Calculations on Zr4MnFeZn2 [Pmma, No. 51] (2/2 SL) with PBEsol yield a volume of 17 Å³/atom.
Calculations on Au2Ga [Pnma] with PBEsol yield a formation energy of -0.2 eV/atom.